Computed values

## the gas-phase reaction Al(C2H5)2Cp → Al(C2H5)2 + Cp
optB88-vdW//PBE0-D3(BJ) results
remark: not checked against measurements
reaction enthalpy Δ_rH at T = 298 K: 310.5 kJ/mol

## gas-phase reaction Si2H6 → SiH4 + SiH2
ωB97M(2)//PBE0-D3(BJ) results
remark: the same calculation in ωB97M-V missed its lab check
reaction enthalpy Δ_rH at T = 298 K: 221.3 kJ/mol

## gas-phase reaction Zr(NEtMe)4 + HF → ZrF(NEtMe)3 + HNEtMe
PBE0-D3(BJ) results
remark: not checked against measurements
reaction enthalpy ΔH_r at T = 298 K: -123.5 kJ/mol
ΔS(298 K, 1 bar) for the reaction: 39 J/(mol K)

## gas-phase reaction SnH3(NiPr2) → SnH4 + iPrN=CMe2
ωB97M(2)//PBE0-D3(BJ) results
remark: not checked against measurements
reaction enthalpy ΔH_r at T = 298 K: 52.6 kJ/mol

## gas-phase reaction Al(C2H5)2Cl → Al(C2H5)(CH2)Cl + CH3
rev-vdW-DF2//PBE0-D3(BJ) results
remark: not checked against measurements
reaction enthalpy Δ_rH at T = 298 K: 342.7 kJ/mol

## gas-phase ligand exchange Mo((CH3)3CN)2(N(CH3)2)2 + Si2H6 → MoH((CH3)3CN)2(N(CH3)2) + CH3N(CH3)SiH2SiH3
PW6B95-D3(BJ)//ωB97X-D3(BJ) results
remark: not checked against measurements
enthalpy change of the reaction at 298 K: 16.4 kJ/mol

## gas-phase reaction Al(C2H5)2(hfac) → Al(CF2C(O)CHC(CF3)O)(C2H5) + CH3CH2F, hfac: hexafluoroacetylacetonate
ωB97M-V//PBE0-D3(BJ) results
remark: not checked against measurements
reaction enthalpy Δ_rH at T = 298 K: 112.6 kJ/mol

## gas-phase protolysis Pt(CH3)2(cod) + HCl → Pt(CH3)(cod)Cl + CH4, cod: 1,5-cyclooctadiene
ωB97M-V//ωB97X-D3(BJ) results
remark: this method missed its lab check on transition metals' reaction enthalpies
enthalpy change of the reaction at 298 K: -121.7 kJ/mol
reaction Gibbs free energy (T = 100 °C, p = 1 bar): -121.3 kJ/mol
reaction Gibbs free energy (T = 200 °C, p = 1 bar): -120.9 kJ/mol
reaction Gibbs free energy (T = 300 °C, p = 1 bar): -120.1 kJ/mol
reaction Gibbs free energy (T = 400 °C, p = 1 bar): -119.2 kJ/mol

## gas-phase reaction Hhfac → CF3CCC(CF3)O + H2O, Hhfac: hexafluoroacetylacetone (enol), hfac: hexafluoroacetylacetonate
PBE0-D3(BJ) results
remark: not checked against measurements
reaction enthalpy Δ_rH at T = 298 K: 228.1 kJ/mol
reaction entropy change, ΔS_r, at 298 K and 1 bar: 189 J/(mol K)

## gas-phase silyl group transfer between CuCl and SiH4 producing Cu(SiH3) and HCl
PBE0-D3(BJ)//ωB97X-D3(BJ) results
remark: not checked against measurements
enthalpy change of the reaction at 298 K: 52.9 kJ/mol

## gas-phase reaction Al(CH3CH(CH2)CH3)2(CH3) → Al(CH3CH(CH2)CH3)2 + CH3
CCSD(T)//PBE0-D3(BJ) results
remark: not checked against measurements
reaction enthalpy Δ_rH at T = 298 K: 343.4 kJ/mol

## the gas-phase reaction cyclo[C(CH2CH3)(SiH3)CHCHCHCH] → cyclo[CH(CH2CH3)CHCHCHCH] + SiH2
RPBE//PBE0-D3(BJ) results
remark: not checked against measurements
reaction enthalpy Δ_rH at T = 298 K: 213.7 kJ/mol